{"formula": "bulk monoclinic (P21/c) ZrO2", "case": "clamped to the polar phase's lattice in its (001) plane, twofold axis a along the polar phase's long axis", "xc": "RPBE on r²SCAN+rVV10 geometries", "remark": "not checked against measurements", "energy relative to the polar phase at that lattice [meV per formula unit]": -71}